Zn2PN3 (space group Cmc21) by DD-r2SCANH with spin-orbit coupling → energy by which the lowest direct gap exceeds the band gap with the DD-r2SCANH functional 0.80 eV
vacancy-ordered double perovskite TiK2Cl6 (space group Fm-3m, No. 225) by r2SCAN+rVV10 → ρ_calc 2.48 g/cm³, formation energy ΔEcp relative to the most competing phases -80 meV per atom, cohesive energy Ec 3.78 eV atom⁻¹; vs experimental value: density = 2.4 g/cm³ (298 K)
tetragonal Sn2Ag2Ba (space group I4/mmm, No. 139) by DFT (r2SCAN) → ρ_calc 7.25 g/cm³, formation energy ΔEcp relative to the most competing phases -13 meV per atom, cohesive energy Ec 3.29 eV atom⁻¹, electronic DOS g(EF) 0.35 per eV per atom; vs experimental value: density = 7.47 g/cm³ (ThCr2Si2 type, X-ray density, X-ray diffraction)
tetragonal Zn2GeS4 (space group I-42m, No. 121) by DFT (r2SCAN) → high-frequency dielectric constant ε∞ (r2SCAN) 5.45